With r²SCAN ΔSCF, we obtain for a Ga atom (neighbours O at 1.81, 1.83, 1.86 and 1.94 Å; nearest metal Zn at 2.90 Å; 2.38 Å from the defect) at interstitial H (charge +1; as a hydroxyl; nearest metals Ga at 2.4 Å, Ga at 2.6 Å, Zn at 2.7 Å, Zn at 2.9 Å and In at 3.2 Å) in a-InGaZnO4 (low density, 4.75 g/cc) (remark: not checked against measurements; a learned potential made the glass; without the cell's charged background, about 0.2 eV higher per unit of positive charge) a XPS chemical shift ΔEb of the Ga 2p level relative to its mean in the defect-free film of 0.38 eV.